Computed values

We ran r2SCAN on tetragonal Sr2SH2 in I4/mmm (remark: doubtful) and found that its hole effective mass mh* harmonically averaged over directions is 1.251 m0.

We ran EAM (force field) on monoclinic Pd4Ag5 in C2/m (remark: without LO-TO splitting) and found that its highest-frequency Γ mode without LO–TO splitting is 187 cm-1.

When monoclinic C4H16Cl4FeN2 in P21/c (at 1 GPa) is calculated with rVV10 (remark: without LO-TO splitting), the highest-frequency Γ mode without LO–TO splitting is 3236 cm-1.

We ran PET-OMat-S (machine-learned potential) on PdCu2In2 in R-3m and found that its C44 is 16.08 GPa, its Voigt-Reuss-Hill Poisson ratio ν_VRH is 0.408, its longitudinal wave speed cL in a polycrystal is 3.687 km/s, its vt (polycrystal) is 1.456 km/s and its Debye temperature from elastic constants is 192.2 K.

When cubic BaAsO3 in Fm-3m is calculated with HSE06, the volume is 12.9 Å^3/atom.

When orthorhombic Fr3KBr4 in Cmmm (-3% uniaxial strain along [010]) is calculated with PBEsol, the volume is 44.9 Å^3/atom.

When rhombohedral GeHfO3 in R3m is calculated with r2SCAN-L, the conduction-band effective mass is 0.65 m0.

We ran mTASK on LiNbO2 in P63/mmc (+3% uniaxial strain along [1-100]) and found that its conduction-band effective mass is 1.11 m0.

We ran BLYP on SrLaBiZrO6 in R3 and found that its formation energy per atom is -2.87 eV atom⁻¹.

When BaScCuTe2Se in Cmc21 is calculated with MS1 (remark: doubtful: it includes the strain energy of another functional's geometry), the formation energy per atom is -1.35 eV atom⁻¹.

When MnIrCoAl in P4/nmm (+1.6% uniaxial strain along [001]) is calculated with PET-OMat-S (machine-learned potential), the strain energy per atom is 1.379 meV/atom and the uniaxial stress (+ tensile, − compressive) is 2.032 GPa.

We ran PET-OMat-S (machine-learned potential) on tetragonal Fe3Rh5 in P4/mmm and found that its C44 is 186.5 GPa, its Voigt-Reuss-Hill Poisson ratio ν_VRH is -0.057, its longitudinal wave speed cL in a polycrystal is 4.864 km/s, its vt (polycrystal) is 3.531 km/s and its Debye temperature from elastic constants is 485.1 K.

We ran rVV10 on C7H11NO5 in P-1 (-1% uniaxial strain along [010]) (remark: doubtful) and found that its conduction-band effective mass is 7.78 m0.

We ran HSE06 on rhombohedral ordered Cd0.875Hg0.125S0.875Se0.125 in R3m (+2% uniaxial strain along [0001]) and found that its computed band-gap energy is 1.03 eV.

When Au2ZnSiSeTe3 in P1 is calculated with r2SCAN, the formation energy per atom is -0.13 eV atom⁻¹.

We ran r2SCAN+rVV10 on tetragonal WFe4 in I4/m (remark: doubtful) and found that its electronic density of states near the Fermi level (within about 0.2 eV) is 1.367 states/eV per atom.